Calculated properties

## (0001) surface of α-quartz (SiO2) with 9.7 geminal silanol groups per nm², Si atom (in C3H9Si; bonded to 3 C, and to O of the surface) of the adsorbed product of the step O-H* + SiMe3(NMe2) → O-SiMe3* + HNMe2, 0.70 nm⁻² coverage
PBEsol ΔSCF on r2SCAN+rVV10 geometries results
remark: not checked against measurements; the product may have lower forms
Si 2p3/2 binding energy shift with respect to Si bound to one N and 3 C in gaseous (dimethylamino)trimethylsilane: 0.64 eV